Calculated properties

- YOs3Be2Al6(20-21) (space group P6/mmm, No. 191): r2SCAN meta-GGA work function 4.26 eV
- V2Ag2C(0001) (space group P-3m1, No. 164): r2SCAN meta-GGA work function 4.10 eV
- CeGeAsO6(2-1-11) (space group P312, No. 149): r2SCAN meta-GGA work function 5.18 eV
- ZrAl3-type Pd3Tl(112): r2SCAN meta-GGA work function 4.48 eV
- LaNiGe2(111) (space group Cmcm, No. 63), without spin polarization: r2SCAN meta-GGA work function 3.83 eV
- Zr2Cd3(001) (space group I4/mmm, No. 139): DFT (PBEsol) work function 3.88 eV
- TaPd3(10-10) (space group P63/mmc, No. 194): r2SCAN meta-GGA work function 4.74 eV
- CaYNiGa3(001) (space group P-4m2, No. 115), without spin polarization: DFT (PBEsol) work function 2.60 eV
- ZrAl2Ge(114) (space group I4/mmm, No. 139): r2SCAN meta-GGA work function 4.34 eV
- ScCoRhGa(210) (space group F-43m, No. 216): r2SCAN meta-GGA work function 3.81 eV
- FeIr8 (space group I4/mmm), (301) surface: r2SCAN meta-GGA work function 5.45 eV
- V7Te10(20-1) (space group C2/m, No. 12): r2SCAN+rVV10 work function 5.00 eV